First-principles data

Formula & Space group & Case & Method & Remark & Result \\
\hline
w-aluminum nitride & - & complex of a Ca substitutional on Al and a Ca substitutional on Al, charge +1, spin 3/2, about C1 symmetry, nucleus: N with 2 Al at 1.85 to 1.86 Å and 2 Ca at 2.22 to 2.28 Å, with the most spin & HSE06 & the ground state is unsure & isotropic ¹⁴N hyperfine coupling a 5.50 MHz; axial ¹⁴N hyperfine coupling b (A∥ = a + 2b) 12.0 MHz; quadrupole coupling eQVzz/h of ¹⁴N 6.10 MHz; field-gradient asymmetry η 0.30; net spin on the atom (in its Voronoi cell) 0.792 electrons; net s spin on the atom (in its PAW sphere) 0.016 electrons \\
N vacancy with added F near the Al$_{2}$O$_{3}$/Al$_{0.25}$Ga$_{0.75}$N(0001) interface & - & 1.5 Å deep in Al$_{0.25}$Ga$_{0.75}$N, interface 1, Ga-face (0001) Al$_{0.25}$Ga$_{0.75}$N/Al$_{2}$O$_{3}$ & TASK & one site in one model; shallow levels aren't counted & stable charge with the Fermi level at the VBM of Al0.25Ga0.75N 2 e; stable charge with the Fermi level at the CBM of Al0.25Ga0.75N 0.00 e \\
monoclinic hafnium dioxide & P2$_{1}$/c & complex of a H interstitial and an O vacancy, O site with 3 Hf ligands, mean bond length 2.08 Å, net spin moment 1 μB when the charge is +2 and 0 μB when it is +1, metastable geometry at charge +1 & HISS & one charge is never the lowest (negative U); the pair isn't bound at some charges; the host also self-traps holes; such values missed their lab check & emission width at 0 K (hole capture at charge +1) 0.50 eV \\
Ti$_{2}$AlN & P6$_{3}$/mmc & Cl at a vacancy trap on the Ti sublattice, Cl coordinated by 3 Ti, one Al displaced from its lattice site onto the Ti sublattice & r²SCAN & - & Bader charge of Cl -0.96 e; Bader volume of Cl 19.8 Å³ \\
HZO & Pc & Sb substitutional on Hf, total magnetization (μB): 0 for q = -3, 1 for q = -4, metastable minimum for q = -4 & r²SCAN & one charge is never the lowest (negative U); the same atoms are lower as another defect; one charge would lose its carrier to a band; such barriers missed their lab check, and real ones can be far lower & classical capture barrier from the configuration-coordinate curves (electron capture at charge -3) 0.50 eV \\
in-plane diffusion of the H interstitial within the (110) twin boundary in MnP-type NiSi & - & - & PBEsol & not checked against measurements & segregation energy from the same defect in bulk NiSi (negative if bound) -0.05 eV \\
bare hexagonal La2O3(0001) & - & ordered monolayer of the alcohol C4H10O (R-OH → RO* + H*, R = butyl, H* on a surface anion), 2.99 molecules per nm², 2 per cell & rev-vdW-DF2 & this kind of calculation missed its lab check; includes a rearrangement of the surface & monolayer thickness (from the uncoated surface's top atom to the molecules', not counting H) 3.7 Å \\
atomic iodine on Ir(111) at a preadsorbed hfac coverage of 1.9 nm⁻² & - & 1.61 nm² cell, hfac: hexafluoroacetylacetonate & optB88-vdW//rev-vdW-DF2 & the same calculation in rev-vdW-DF2 missed its lab check on clean surfaces; the clean surface's cell may differ in width & change in adsorption energy from the clean surface (positive if weaker) 0.03 eV \\
diamond cubic silicon & Fd$\bar{3}$m & complex of a vanadium interstitial and an Au substitutional, charge +2, spin 1, about C2v symmetry, nucleus: Si with 4 Si at 2.34 to 2.42 Å and 1 V at 2.47 Å, 2.47 Å from the atom with the most spin, mean of 2 alike & DD-PBE0 on HSE06 geometries & - & net spin on the atom (in its Voronoi cell) 0.032 electrons \\
monoclinic ZrO2 & P21/c & Mg on Zr's site next to a vacancy of O, charge -1, spin 1/2, on the O site with 3 Zr at a mean 2.09 Å, about C1 symmetry, nucleus: Zr with 6 O at 2.05 to 2.26 Å, 3.43 Å from the atom with the most spin & r2SCAN on HSE06 geometries & hardly checked against measurements for such a metal; the orbital term is left out, and may be large; the isotropic part lacks core polarization; in a test radical the isotropic part was over 25% off the all-electron value & axial ⁹¹Zr hyperfine coupling b (A∥ = a + 2b) -11.4 MHz \\
bare GaN(10-10) & - & surface N atom (bonded to 3 Ga, and to Si of the adsorbate; 0.1 Å above the adsorbate-free surface's top heavy atom; one of 2 alike) beside reacted Si2Cl6 (split into Cl4Si2 (on Ga and N) and 2 × Cl (on Ga)), coverage 1.01 per nm² & r2SCAN+rVV10 & other products may be lower & shortest bond length N-Ga 1.99 Å; longest bond length N-Ga 2.06 Å; bond length N-Si (to the adsorbate) 1.73 Å \\
hafnium orthosilicate & I4$_{1}$/amd & oxygen divacancy, charge -2, atom: O with 1 Si at 1.58 Å and 1 Hf at 2.01 Å, 4.2 Å from the defect & r²SCAN & the vacancy's electrons may be shared out unevenly & Bader charge of O (ground state) -1.49 e; change in the Bader charge of O (from the perfect crystal) -0.01 e \\
Hf$_{0.5}$Zr$_{0.5}$O$_{2}$ (polar orthorhombic, No. 29) doped with La on 3.12% of cation sites and H on 1.56% of anion sites & - & σ = 0, Zr$_{16}$Hf$_{15}$LaO$_{63}$H SQS (one configuration), monodomain, direction 1 = longest axis, direction 3 = +P defined from the fluorite structure & r²SCAN & not checked against measurements & elastic constant C44 89 GPa; elastic constant C55 84 GPa; elastic constant C66 122 GPa \\
Th at the coincidence-site interface joining Ir(111) to TiN(001) & - & areal solute density 1/1.02 nm⁻², commensurate 16:11 surface cells, θ = 4.3°, ε(TiN) = 3.6%, 0.3% & r²SCAN & not checked against measurements; an idealized interface, with no sites tried inside the TiN & free-surface segregation energy from a substitutional site in bulk Ir (negative if bound) (solute on the TiN fracture surface) 1.10 eV \\
gallium(III) arsenide & F$\bar{4}$3m & Be_i at the 30° As-core Shockley partial, Burgers vector 1/6⟨112⟩, line along ⟨110⟩, glide plane (111), core structure: glide set, with its core atoms paired along the line, one defect per 16.0 Å of line & r²SCAN & - & distance from Be to its nearest atom (in the bulk, charge +2) 2.41 Å; Löwdin charge of Be (in the bulk, charge +2) 1.48 e \\
the reaction CHCCHCHCO* → CHCHCCH* + CO* on Pt(111) & - & - & rev-vdW-DF2 & this method missed its lab check & activation barrier from the adsorbed reactant 0.70 eV \\
the reaction H2* → 2 H* on Ru(10-15) precovered with 1.2 cymene per nm² & - & 1.69 nm² cell, cymene: p-cymene & rev-vdW-DF2 & this method missed its lab check on clean surfaces' barriers; the clean surface's value is doubtful; the clean surface's cell may differ in width & energy of the transition state less that on the clean surface, both relative to the gas -0.27 eV \\
ligand-exchange intermediate for NbI$_{5}$(g) + BCl$_{3}$(g) → NbClI$_{4}$(g) + BCl$_{2}$I(g) & - & singlet spin state, old bonds retained alongside the new & PBE0-D3(BJ)//ωB97X-D3(BJ) & not checked against measurements & enthalpy at 298 K relative to the separated reactants 1.3 kJ/mol \\
β-silicon nitride & P6$_{3}$/m & complex of an O substitutional on N and a Ge substitutional on Si, minimum-energy configuration at every charge state & DD-r2SCAN & not checked against measurements & relaxation volume (charge -1, Fermi level at the valence band top) 4.0 Å³; relaxation volume (charge -1, Fermi level at the conduction band bottom) 1.7 Å³; slope of the formation energy with tensile biaxial strain in the (001) plane (charge -1, Fermi level at the valence band top) -186 meV/%; slope of the formation energy with tensile strain under uniaxial stress along [100] (charge -1, Fermi level at the valence band top, minimum over orientations) -137 meV/%; slope of the formation energy with tensile strain under uniaxial stress along [100] (charge -1, Fermi level at the valence band top, maximum over orientations) 45 meV/% \\
hydroxylated Al$_{2}$O$_{3}$(0001) of the α phase, with 15.3 bridging OH groups per nm² & - & reaction O-H* + SiI4 → O-SiI3* + HI (first ligand exchange), 1.37 nm² supercell & transition-state theory on HSE06-D3(BJ)//r2SCAN+rVV10 & r2SCAN+rVV10 missed its lab check on barriers & log10 of the rate of crossing the barrier in s⁻¹ (from the gas at 1 Torr, per free site, 100 °C) -4.6; log10 of the rate of crossing the barrier in s⁻¹ (from the gas at 1 Torr, per free site, 200 °C) -3.5; log10 of the rate of crossing the barrier in s⁻¹ (from the gas at 1 Torr, per free site, 300 °C) -2.8; log10 of the rate of crossing the barrier in s⁻¹ (from the gas at 1 Torr, per free site, 400 °C) -2.3; log10 of the rate constant of crossing the barrier in s⁻¹ (from the adsorbed state, 100 °C) -3.5; log10 of the rate constant of crossing the barrier in s⁻¹ (from the adsorbed state, 200 °C) 0.0 \\
gas-phase dissociative ionization e⁻ + Ti(CH2Ph)Cl3 → Ti(CH2Ph)Cl2⁺ (rearranged) + Cl + 2 e⁻ & - & - & ωB97M-V//ωB97X-D3(BJ) & not checked against measurements & thermochemical threshold energy at 0 K 10.56 eV \\
clean Co(0001) & - & surface Co atom (bonded to 9 Co, and to C and Al of the adsorbate; 0.1 Å above the adsorbate-free surface's top heavy atom) beside intact adsorbed AlEt3, at a coverage of 1.19/nm² & RPBE ΔSCF on r2SCAN+rVV10 geometries & its lab check passed, but had no case like this; partly dissociated, with a bond stretched by over 18%; its calibration, in a metal, may not carry over; at best metastable, as a reacted form is lower; about the mean of a spin-split line & core-level Co 2p3/2 binding energy (from the Fermi level, calibrated to one measured line) 778.29 eV \\
P42/nmc-phase ZrO$_{2}$ whose cation sites are 6.25% La and whose anion sites are 3.12% F & - & fully relaxed, single Zr$_{30}$La$_{2}$O$_{62}$F$_{2}$ SQS & HSE06 on r2SCAN+rVV10 geometries & not checked against measurements & highest filled level relative to the polar Pca21 phase's (aligned at the anions) -0.12 eV; lowest empty level relative to the polar Pca21 phase's (aligned at the anions) 0.04 eV \\
O vacancy near the interface of nitrided SiO2 on 4H-SiC(11-20) & - & layer: amorphous SiO$_{2}$, distance from interface 1: 0.6 Å, bonded atoms: 2 Si & HSE06 & one site in one model; one charge is only metastable; this method missed its lab check & transition level above valence band of 4H-SiC (0/-1) 4.80 eV; transition level below conduction band of 4H-SiC (0/-1) -1.66 eV; transition level above valence band of amorphous SiO2 (0/-1) 7.33 eV; transition level below conduction band of amorphous SiO2 (0/-1) 0.14 eV \\
bare (010) face of beta-Ga$_{2}$O$_{3}$ & - & surface O atom (bonded to 4 Ga; 1.6 Å below the adsorbate-free surface's top heavy atom) beside reacted H2 (split into H (on Ga) and H (on O)), at a coverage of 0.73/nm² & HSE06 ΔSCF on r2SCAN+rVV10 geometries & its lab check passed, but had no case like this; the surface is metastable, as it has a lower form; other products may be lower & core-level O 1s binding energy (from the vacuum level of the adsorbate-free surface, calibrated to one measured line) 536.71 eV; core-level O 1s binding-energy shift (relative to the substrate's own line) 0.42 eV \\
substitutional Cl on the O site in amorphous In-Zn-O (In:Zn = 1:5) & - & O site initially coordinated by four Zn (1.94, 1.94, 2.03, 2.14 Å), Fermi level at the CBM, chemical potentials from ½Cl$_{2}$ and ½O$_{2}$ & HSE06 & a learned potential made the glass; not checked against measurements; one site in one model; includes a lasting rearrangement of the glass & formation energy (charge +1) 0.57 eV \\
lone cadmium atom on a free-standing one-layer 1H-MoSe$_{2}$ membrane with one missing Se atom in the top face & - & - & HSE06+rVV10 on r2SCAN+rVV10 geometries & not checked against measurements & barrier to pass through the sheet from where it lands (from above) 4.90 eV; barrier to pass through the sheet from where it lands (from below) 3.80 eV \\
SiH$_{2}$Cl$_{2}$* → SiHCl$_{2}$* + H* on CoSi$_{2}$(111), Si-terminated, 1.3 iPr-amd nm⁻² precoverage & - & 1.49 nm² cell, iPr-amd: N,N'-diisopropylacetamidinate & r2SCAN+rVV10//rev-vdW-DF2 & the same calculation in rev-vdW-DF2 missed its lab check on clean surfaces' barriers & activation barrier from the adsorbed reactant 0.71 eV; reverse activation barrier from the separately adsorbed products 2.22 eV; energy of the transition state relative to the gas-phase reactant 0.33 eV \\
rutile SnO2 & P42/mnm & Al on Sn's site next to Ta on Sn's site, charge +1, spin 1/2, about Cs symmetry, nucleus: Sn with 6 O at 2.03 to 2.25 Å, 2.25 Å from the atom with the most spin & PBEsol on HSE06 geometries & the isotropic part lacks core polarization & isotropic ¹¹⁹Sn hyperfine coupling a 128 MHz; axial ¹¹⁹Sn hyperfine coupling b (A∥ = a + 2b) 3.80 MHz \\
quartz-type germanium oxide & - & Pd substitutional on Ge & DD-RSH-CAM & less sure for a partly filled d or f shell; the host's gap may be too wide & transition level above valence band (0/-1) 4.24 eV; transition level below conduction band (0/-1) 4.13 eV; transition level above valence band (-1/-2) 6.28 eV; transition level below conduction band (-1/-2) 2.10 eV; transition level above valence band (-2/-4) 7.64 eV; transition level below conduction band (-2/-4) 0.74 eV \\
non-crystalline SiO$_{2}$ bearing 4.1 surface OH groups per nm² & - & reaction O-H* + O-SnI3* → (O)2SnI2* + HI (later ligand exchange; following O-H* + SnI4 → O-SnI3* + HI; the grafted Sn is bonded to one O of the surface), 1.45 nm² supercell & transition-state theory on rev-vdW-DF2//r2SCAN+rVV10 & r2SCAN+rVV10 missed its lab check on barriers; one patch of a glass that a learned potential made & log10 of the rate constant of crossing the barrier in s⁻¹ (100 °C) -5.0; log10 of the rate constant of crossing the barrier in s⁻¹ (200 °C) -1.3; log10 of the rate constant of crossing the barrier in s⁻¹ (300 °C) 1.2; log10 of the rate constant of crossing the barrier in s⁻¹ (400 °C) 2.9 \\
single V atom adsorbed on monolayer 1T-SnS$_{2}$ & - & - & PBEsol & the same calculation in r2SCAN+rVV10 missed its lab check on barriers & hopping diffusion barrier in the easiest direction 1.531 eV \\